formula & space group & system & method & result \\
\hline
Li$_2$ZnGaAlS$_5$ & C2, monoclinic & P$_{S}$ defect & r²SCAN+rVV10, against HSE06's band edges & acceptor ionisation energy (E$_A$ − E$_V$) 1.10 eV; depth of the defect's deepest level from the nearer band edge 1.10 eV; peak position of the acceptor luminescence band 2.66 eV; defect capture barrier E$_b$ (classical) 4.64 eV \\
YMnB$_2$ & Pnma, orthorhombic & double counting: fixed, kelvin: 600 & r²SCAN+DMFT at 600 K with a fixed double counting & share of the density of states projected onto magnetic ions at the poorer gap edge in dynamical mean-field theory (0 if there is no gap or a wide band sets it) 0.00 % \\
Nb$_3$Ir$_5$ & I4/mmm, tetragonal & (101) surface & learned potential, on a structure that it relaxed and DFT didn't & MLIP adsorption energy of C (MLIP-relaxed structure, no DFT relaxation) 1.50 eV; MLIP adsorption energy of O (MLIP-relaxed structure, no DFT relaxation) -1.44 eV; E$_{ads}$(C) − E$_{ads}$(O) from an MLIP (MLIP-relaxed structure, no DFT relaxation) 2.93 eV \\
CuAl2PN4 & Pmn21 & (120) surface & r2SCAN meta-GGA & γ$_{surf}$ 2.05 J m-2 \\